Calculated properties

Y4ZrN5(100) slab (#87), YN-terminated, with ZrN beneath
functional: r²SCAN
work function: 1.69 eV

Ca4ZnGa3(010) slab (#25), Ca2ZnGa-terminated, with Ca2Ga2 beneath
functional: r²SCAN
work function: 3.13 eV

Cu2HgGeTe3S (Cm), (110) surface, ending in Hg over Te
functional: r²SCAN+rVV10
work function: 4.87 eV

BeCdSi2As4(101) slab (#82), Cd-terminated, with As beneath
functional: r²SCAN
work function: 4.70 eV